First-principles data

DFT (PBEsol) predicts that nitrogen incorporated on the oxygen sublattice in SrAgO2 in No. 123 (1 in 16) has a density of states within about 0.4 eV of the Fermi level of 0.299 states/eV per atom.
HSE06 hybrid DFT predicts that a neutral fluorine interstitial in Mg3Zn4S7 in No. 8 (42-atom cell, from the pure elements) (remark: doubtful: it includes the strain energy of another functional's geometry) has a formation energy of -1.43 eV.
r2SCAN meta-GGA predicts that manganese incorporated on the copper sublattice in orthorhombic Cu2GeSe3 in No. 44 (1 in 10) has a density of states within about 0.4 eV of the Fermi level of 0.167 states/eV per atom, a spin polarisation near the Fermi level of 0.79 %, a net spin moment of the cell of 4.825 μB and a largest spin moment on one atom of 4.345 μB.
rVV10 gives a neutral platinum-on-selenium antisite defect (site 4 of 6) in Hf4PtSe6Te4 in No. 156 (45-atom cell, from the pure elements) a formation energy of 1.55 eV.